formula & space group & functional & remark & E_form [eV/atom] \\
\hline
In5NAs4 & Imm2 & LDA & doubtful: it includes the strain energy of another functional's geometry & -0.16 \\
cubic Ni4PtZr & F-43m & N12 & - & -0.51 \\